crystal, symmetry, system, functional, remark, result, expt.
Ru2Co2PtAl5, P4mm, "neutral Co vacancy (14-fold site), 40-atom cell, from the pure elements", r2SCAN, -, defect formation energy 1.25 eV, -
HfCoSi, Pnma, -, LDA, -, D(E) averaged from about 0.4 eV below to about 0.4 eV above E_F 0.691 states/eV per atom, -
AgSnBi, F-43m, -, PBEsol, -, D(E) averaged from about 0.4 eV below to about 0.4 eV above E_F 0.376 states/eV per atom; Voigt–Reuss–Hill shear modulus 7.91 GPa; Hill Young's modulus E_H 22.79 GPa; elastic stiffness c11 86.69 GPa; elastic stiffness c12 53.67 GPa; elastic stiffness c44 4.59 GPa, -
InGa7Se4S4, "Pm, no. 6", -, HSE06+D3(BJ), -, computed largest energy gap near the Fermi level 1.839 eV; computed E_LUMO − E_HOMO 1.839 eV, -
CsBiSTe, R3m, -, MACE-MPA-0 (machine-learned potential), -, bulk modulus 29 GPa, -
Y3AsS2, "Immm, no. 71", "(100) facet, 3.9 Å thick layer", HSE06, doubtful: it includes the strain energy of another functional's geometry, surface energy σ 1.15 J/m2, -
Pb5Se2Te3, "R-3m, no. 166", "(11-20) facet, 6.7 Å thick layer", HSE06, -, average nearest-neighbour interatomic distance 2.894 Å; geometric slab thickness excluding atomic radii 4.774 Å; separation of the closest pair of atoms 2.653 Å, -
D0a NbPt3, -, "(100) facet, 4.6 Å thick layer", r2SCAN, -, computed bandgap energy 0.00 eV, -
Fe4AsP3Se4, "P1, no. 1", -, MACE-MPA-0 (machine-learned potential), -, Voigt–Reuss–Hill shear modulus 104.0 GPa; Hill Young's modulus E_H 251.6 GPa; highest zone-center phonon frequency of the computed cell 312.0 1/cm; mixing enthalpy with respect to P21/c FePSe and P21/c FeAsSe 9.760 meV atom⁻¹; polycrystalline Poisson's ratio ν (Hill average) 0.209; longitudinal wave speed c_L in a polycrystal 6.530 km/s, -
Sc2Se3, R-3m, "sheet, 2 layers", r2SCAN+rVV10, -, CBM depth below vacuum 4.92 eV, -
GaAs, P42/mnm, "(100) surface, 6.9 Å film", HSE06, -, surface energy σ 0.43 J/m2, "GaAs (F-43m): surface energy 0.76 J/m² (single crystal, (110) face, double cantilever beam)"
VNiGa2, "P4/mmm, no. 123", "(110) facet, 7.7 Å thick layer", LDA, -, workfunction 4.72 eV, -